Simulation summary

Q: What does PBEsol on HSE06 geometries give for an O vacancy with added F (charge +1; 0.9 Å into the amorphous Al2O3 from the interface; nearest its centre are F at 0.0 Å, Al at 1.8 Å and Ga at 1.9 Å) in a stack of amorphous InGaZnO4 with an amorphous Al2O3 overlayer (remark: atoms' shifts narrowly missed their lab check; one small model of the interface; includes a wider rearrangement of the stack; atoms move off their sites)?
A: The defect-induced initial-state O 1s CLS of a single atom at 3.6 Å from the centre of the defect is 0.61 eV, the defect-induced initial-state O 1s CLS of a single atom at 3.7 Å from the centre of the defect is 0.63 eV, the defect-induced initial-state Al 2p CLS of a single atom at 3.7 Å from the centre of the defect is 0.62 eV and the defect-induced initial-state O 1s CLS of a single atom at 3.8 Å from the centre of the defect is 0.32 eV.